Calculated properties

## MgCu2Ga (P63/mmc)
G0W0 from r²SCAN results
hot-electron lifetime at 2 eV (G0W0): 15.3 fs
electron inelastic mean free path λ at 2 eV in the G0W0 approximation: 12.7 nm
electron inelastic mean free path λ at 5 eV in the G0W0 approximation: 3.3 nm
hot-hole lifetime at 2 eV (G0W0): 11.4 fs
inelastic mean free path (IMFP) of 2 eV holes from G₀W₀: 6.4 nm

## lutetium tetraboride (LuB4) (P4/mbm), start: r²SCAN
G0W0 from r²SCAN results
hot-electron lifetime at 2 eV (G0W0): 12.7 fs
electron inelastic mean free path λ at 2 eV in the G0W0 approximation: 11.4 nm
hot-hole lifetime at 2 eV (G0W0): 18.7 fs
inelastic mean free path (IMFP) of 2 eV holes from G₀W₀: 6.5 nm
electron inelastic mean free path λ at 5 eV in the G0W0 approximation: 1.4 nm

## Sn5As6 (R-3m), start: r²SCAN
G0W0 from r²SCAN results
hot-electron lifetime at 2 eV (G0W0): 14.1 fs
electron inelastic mean free path λ at 2 eV in the G0W0 approximation: 10.8 nm
hot-hole lifetime at 2 eV (G0W0): 8.6 fs
inelastic mean free path (IMFP) of 2 eV holes from G₀W₀: 6.0 nm
electron inelastic mean free path λ at 5 eV in the G0W0 approximation: 2.2 nm

## Y2ZrB6 (P6/mmm)
G0W0 from r²SCAN results
hot-electron lifetime at 2 eV (G0W0): 8.3 fs
electron inelastic mean free path λ at 2 eV in the G0W0 approximation: 6.5 nm
electron inelastic mean free path λ at 5 eV in the G0W0 approximation: 1.7 nm
hot-hole lifetime at 2 eV (G0W0): 6.6 fs
inelastic mean free path (IMFP) of 2 eV holes from G₀W₀: 2.5 nm

## TiTaCS2 (Pnma), start: r²SCAN
G0W0 from r²SCAN results
hot-electron lifetime at 2 eV (G0W0): 6.1 fs
electron inelastic mean free path λ at 2 eV in the G0W0 approximation: 1.5 nm
hot-hole lifetime at 2 eV (G0W0): 9.3 fs
inelastic mean free path (IMFP) of 2 eV holes from G₀W₀: 2.9 nm
electron inelastic mean free path λ at 5 eV in the G0W0 approximation: 0.4 nm

## Ni4AlSi3 (R3), start: r²SCAN
G0W0 from r²SCAN results
hot-electron lifetime at 2 eV (G0W0): 9.1 fs
electron inelastic mean free path λ at 2 eV in the G0W0 approximation: 6.2 nm
hot-hole lifetime at 2 eV (G0W0): 11.0 fs
inelastic mean free path (IMFP) of 2 eV holes from G₀W₀: 1.3 nm
electron inelastic mean free path λ at 5 eV in the G0W0 approximation: 2.2 nm

## MgCu4P2 (R-3m)
G0W0 from r²SCAN results
hot-electron lifetime at 2 eV (G0W0): 14.5 fs
electron inelastic mean free path λ at 2 eV in the G0W0 approximation: 10.4 nm
electron inelastic mean free path λ at 5 eV in the G0W0 approximation: 2.8 nm
hot-hole lifetime at 2 eV (G0W0): 10.8 fs
inelastic mean free path (IMFP) of 2 eV holes from G₀W₀: 4.3 nm

## LiAuZn2 (Fm-3m)
G0W0 from r²SCAN results
hot-electron lifetime at 2 eV (G0W0): 9.8 fs
electron inelastic mean free path λ at 2 eV in the G0W0 approximation: 11.9 nm
electron inelastic mean free path λ at 5 eV in the G0W0 approximation: 4.0 nm
hot-hole lifetime at 2 eV (G0W0): 7.9 fs
inelastic mean free path (IMFP) of 2 eV holes from G₀W₀: 9.1 nm

## TiNbS4 (P-3m1)
G0W0 from r²SCAN results
hot-electron lifetime at 2 eV (G0W0): 2.7 fs
electron inelastic mean free path λ at 2 eV in the G0W0 approximation: 0.5 nm
electron inelastic mean free path λ at 5 eV in the G0W0 approximation: 0.5 nm
hot-hole lifetime at 2 eV (G0W0): 10.0 fs
inelastic mean free path (IMFP) of 2 eV holes from G₀W₀: 4.3 nm

## LiPt2Al4 (P4/mmm)
G0W0 from r²SCAN results
hot-electron lifetime at 2 eV (G0W0): 5.9 fs
electron inelastic mean free path λ at 2 eV in the G0W0 approximation: 6.7 nm
electron inelastic mean free path λ at 5 eV in the G0W0 approximation: 2.6 nm
hot-hole lifetime at 2 eV (G0W0): 6.0 fs
inelastic mean free path (IMFP) of 2 eV holes from G₀W₀: 5.5 nm

## Ni3Zn2Ga (P-3m1)
G0W0 from r²SCAN results
hot-electron lifetime at 2 eV (G0W0): 6.3 fs
electron inelastic mean free path λ at 2 eV in the G0W0 approximation: 8.2 nm
electron inelastic mean free path λ at 5 eV in the G0W0 approximation: 2.8 nm
hot-hole lifetime at 2 eV (G0W0): 2.9 fs
inelastic mean free path (IMFP) of 2 eV holes from G₀W₀: 0.3 nm

## α-MoB2 (P6/mmm)
G0W0 from r²SCAN results
hot-electron lifetime at 2 eV (G0W0): 4.0 fs
electron inelastic mean free path λ at 2 eV in the G0W0 approximation: 2.3 nm
electron inelastic mean free path λ at 5 eV in the G0W0 approximation: 1.2 nm
hot-hole lifetime at 2 eV (G0W0): 5.1 fs
inelastic mean free path (IMFP) of 2 eV holes from G₀W₀: 3.8 nm

## AuBe2 (Fd-3m)
G0W0 from r²SCAN results
hot-electron lifetime at 2 eV (G0W0): 21.3 fs
electron inelastic mean free path λ at 2 eV in the G0W0 approximation: 20.6 nm
electron inelastic mean free path λ at 5 eV in the G0W0 approximation: 4.9 nm
hot-hole lifetime at 2 eV (G0W0): 15.4 fs
inelastic mean free path (IMFP) of 2 eV holes from G₀W₀: 11.8 nm

## MnCo3 (Fm-3m), start: r²SCAN
G0W0 from r²SCAN results
hot-electron lifetime at 2 eV (G0W0): 3.8 fs
electron inelastic mean free path λ at 2 eV in the G0W0 approximation: 1.3 nm
hot-hole lifetime at 2 eV (G0W0): 5.5 fs
inelastic mean free path (IMFP) of 2 eV holes from G₀W₀: 1.1 nm
electron inelastic mean free path λ at 5 eV in the G0W0 approximation: 1.1 nm
majority-to-minority spin ratio of the inelastic mean free path of 2 eV electrons in the G₀W₀ approximation: 25.5

## Sc2PSe (P4/mmm)
G0W0 from r²SCAN results
hot-electron lifetime at 2 eV (G0W0): 3.0 fs
electron inelastic mean free path λ at 2 eV in the G0W0 approximation: 0.8 nm
electron inelastic mean free path λ at 5 eV in the G0W0 approximation: 0.7 nm
hot-hole lifetime at 2 eV (G0W0): 17.7 fs
inelastic mean free path (IMFP) of 2 eV holes from G₀W₀: 9.0 nm

## C14 Laves phase Mg2Cu3Si, start: r²SCAN
G0W0 from r²SCAN results
hot-electron lifetime at 2 eV (G0W0): 14.8 fs
electron inelastic mean free path λ at 2 eV in the G0W0 approximation: 9.4 nm
hot-hole lifetime at 2 eV (G0W0): 12.8 fs
inelastic mean free path (IMFP) of 2 eV holes from G₀W₀: 5.1 nm
electron inelastic mean free path λ at 5 eV in the G0W0 approximation: 2.4 nm

## ordered YTe0.5Se0.5 (R-3m)
G0W0 from r²SCAN results
hot-electron lifetime at 2 eV (G0W0): 4.3 fs
electron inelastic mean free path λ at 2 eV in the G0W0 approximation: 2.0 nm
electron inelastic mean free path λ at 5 eV in the G0W0 approximation: 0.6 nm
hot-hole lifetime at 2 eV (G0W0): 2.4 fs
inelastic mean free path (IMFP) of 2 eV holes from G₀W₀: 1.4 nm

## CuBi (Pmma)
G0W0 from r²SCAN results
hot-electron lifetime at 2 eV (G0W0): 13.1 fs
electron inelastic mean free path λ at 2 eV in the G0W0 approximation: 13.5 nm
electron inelastic mean free path λ at 5 eV in the G0W0 approximation: 2.1 nm
hot-hole lifetime at 2 eV (G0W0): 13.1 fs
inelastic mean free path (IMFP) of 2 eV holes from G₀W₀: 2.7 nm

## Ta2WRe (Fm-3m)
G0W0 from r²SCAN results
hot-electron lifetime at 2 eV (G0W0): 27.6 fs
electron inelastic mean free path λ at 2 eV in the G0W0 approximation: 17.2 nm
electron inelastic mean free path λ at 5 eV in the G0W0 approximation: 1.6 nm
hot-hole lifetime at 2 eV (G0W0): 8.0 fs
inelastic mean free path (IMFP) of 2 eV holes from G₀W₀: 3.3 nm

## Zn3Al (R-3m)
G0W0 from r²SCAN results
hot-electron lifetime at 2 eV (G0W0): 17.8 fs
electron inelastic mean free path λ at 2 eV in the G0W0 approximation: 28.2 nm
electron inelastic mean free path λ at 5 eV in the G0W0 approximation: 4.9 nm
hot-hole lifetime at 2 eV (G0W0): 16.4 fs
inelastic mean free path (IMFP) of 2 eV holes from G₀W₀: 20.8 nm

## MgSc3N4 (Pm-3m)
G0W0 from r²SCAN results
hot-electron lifetime at 2 eV (G0W0): 11.1 fs
electron inelastic mean free path λ at 2 eV in the G0W0 approximation: 6.3 nm
electron inelastic mean free path λ at 5 eV in the G0W0 approximation: 1.2 nm
hot-hole lifetime at 2 eV (G0W0): 1.1 fs
inelastic mean free path (IMFP) of 2 eV holes from G₀W₀: 0.3 nm

## rock-salt indium phosphide
G0W0 from r²SCAN results
hot-electron lifetime at 2 eV (G0W0): 9.1 fs
electron inelastic mean free path λ at 2 eV in the G0W0 approximation: 12.2 nm
electron inelastic mean free path λ at 5 eV in the G0W0 approximation: 3.9 nm
hot-hole lifetime at 2 eV (G0W0): 3.5 fs
inelastic mean free path (IMFP) of 2 eV holes from G₀W₀: 3.5 nm

## Sc4Te3I2 (P-3m1), start: r²SCAN
G0W0 from r²SCAN results
hot-electron lifetime at 2 eV (G0W0): 1.5 fs
electron inelastic mean free path λ at 2 eV in the G0W0 approximation: 0.3 nm
electron inelastic mean free path λ at 5 eV in the G0W0 approximation: 0.6 nm

## Cu3Zn2Ga (P2/c)
G0W0 from r²SCAN results
hot-electron lifetime at 2 eV (G0W0): 22.6 fs
electron inelastic mean free path λ at 2 eV in the G0W0 approximation: 20.3 nm
electron inelastic mean free path λ at 5 eV in the G0W0 approximation: 4.7 nm
hot-hole lifetime at 2 eV (G0W0): 15.3 fs
inelastic mean free path (IMFP) of 2 eV holes from G₀W₀: 8.7 nm